{"formula": "NiF2(110)", "case": "reaction Ni* + 2 F* + 2 H2(g) → Ni vacancy + NiH2(g) + 2 HF(g) at a top Ni atom (originally bonded to 5 F), 1.20 nm² cell", "xc": "ωB97M-V//r²SCAN+rVV10", "remark": "r2SCAN+rVV10 missed its lab check on which materials etch; another spin state is close in energy", "overall reaction energy per removed atom [eV]": 7.36}
{"formula": "alpha-AlF₃(11-20)", "case": "reaction Al* + 3 F* + 2 Zn(C2H5)2(g) → Al vacancy + AlF(C2H5)2(g) + 2 ZnF(C2H5)(g) at a top Al atom (originally bonded to 5 F), 1.39 nm² slab cell", "xc": "ωB97M-V//r²SCAN+rVV10", "remark": "r2SCAN+rVV10 missed its lab check on which materials etch", "overall reaction energy per removed atom [eV]": 5.41}
{"formula": "GaF₃ (bulk)", "sg": "R-3c", "case": "etch reaction GaF3(s) + Hdmae(g) → GaF2(dmae)(g) + HF(g) (dmae = 2-dimethylaminoethoxide)", "xc": "HSE06-D3(BJ)//r²SCAN+rVV10", "remark": "only r2SCAN+rVV10 has a lab check's verdict", "overall reaction energy per removed atom [eV]": 1.51}
{"formula": "m-HfO₂(-111) fluorinated to 18.3 F per nm²", "case": "reaction Hf* + 4 F* + 3 Hacac(g) → Hf vacancy + HfF(acac)3(g) + 3 HF(g) at a top Hf atom (originally bonded to 6 F; already out on the surface, 6.3 Å from its lattice site), reconstructed surface, 1.31 nm² cell", "xc": "HSE06-D3(BJ)//r²SCAN+rVV10", "remark": "r2SCAN+rVV10 missed its lab check on which materials etch; the surface has many rebuilt forms, and lower ones may exist; the surface is metastable, as it has a lower form", "overall reaction energy per removed atom [eV]": 2.22}
{"formula": "SnF₄(001) surface", "case": "reaction Sn* + 4 F* + 2 CH3COOH(g) → Sn vacancy + SnF2(CH3COO)2(g) + 2 HF(g) at a top Sn atom (originally bonded to 6 F), 1.65 nm² slab cell", "xc": "r²SCAN+rVV10", "remark": "this method missed its lab check on which materials etch", "overall reaction energy per removed atom [eV]": 3.80}
{"formula": "clean Cu₂O(111) slab", "case": "reaction Cu* + HCl(g) + 2 PMe3(g) → Cu vacancy holding 1 H + CuCl(PMe3)2(g) at a top Cu atom (originally bonded to 1 O), 1.24 nm² slab cell", "xc": "rev-vdW-DF2//r²SCAN+rVV10", "remark": "not checked against measurements; its electronic state is in doubt", "overall reaction energy per removed atom [eV]": -1.76}
{"formula": "MgF2(110)", "case": "reaction Mg* + 2 F* + 2 Zn(C2H5)2(g) → Mg vacancy + Mg(C2H5)2(g) + 2 ZnF(C2H5)(g) at a top Mg atom (originally bonded to 5 F), 1.58 nm² cell", "xc": "rev-vdW-DF2//r²SCAN+rVV10", "remark": "r2SCAN+rVV10 missed its lab check on which materials etch", "overall reaction energy per removed atom [eV]": 7.32}
{"formula": "bare bixbyite-type Sc₂O₃(111)", "case": "reaction Sc* + 3 H(Me2amd)(g) → Sc vacancy holding 3 H + Sc(Me2amd)3(g) (Me2amd = N,N'-dimethylacetamidinate) at a top Sc atom (originally bonded to 5 O), 1.67 nm² slab cell", "xc": "HSE06-D3(BJ)//r²SCAN+rVV10", "remark": "r2SCAN+rVV10 missed its lab check on which materials etch", "overall reaction energy per removed atom [eV]": 0.93}
{"formula": "bulk BaF2", "sg": "Fm-3m", "case": "etch reaction BaF2(s) + 2 CO(g) → BaF2(CO)2(g)", "xc": "RPBE//r²SCAN+rVV10", "remark": "only r2SCAN+rVV10 has a lab check's verdict", "overall reaction energy per removed atom [eV]": 2.55}
{"formula": "bulk HfF4", "sg": "C2/c", "case": "etch reaction HfF4(s) + N2H4(g) → HfF4(N2H4)(g)", "xc": "ωB97M-V//r²SCAN+rVV10", "remark": "only r2SCAN+rVV10 has a lab check's verdict", "overall reaction energy per removed atom [eV]": 1.66}
{"formula": "HfF₄(-111) surface", "case": "reaction Hf* + 4 F* + 3 SiH4(g) → Hf vacancy + HfH3F(g) + 3 SiH3F(g) at a top Hf atom (originally bonded to 6 F), 1.78 nm² slab cell", "xc": "rev-vdW-DF2//r²SCAN+rVV10", "remark": "r2SCAN+rVV10 missed its lab check on which materials etch", "overall reaction energy per removed atom [eV]": 5.87}
{"formula": "5-coordinated surface site of ScF₃ (100)", "case": "reaction Sc* + 3 F* + N2H4(g) → Sc vacancy + ScF3(N2H4)(g) at a top Sc atom (originally bonded to 5 F), 1.62 nm² slab cell", "xc": "r²SCAN+rVV10", "remark": "not checked against measurements; includes a rearrangement of the surface; the vacancy's form may be peculiar to r2SCAN+rVV10", "overall reaction energy per removed atom [eV]": 3.86}